When neutral Ga_i in In2GaN3 (P3m1) (36-atom cell) is calculated with PBE (remark: doubtful: the moment doesn't fit the electron count, so bands are partly filled on this k-mesh), the net spin moment of the cell is 0.752 μB and the largest spin moment on one atom is 0.094 μB.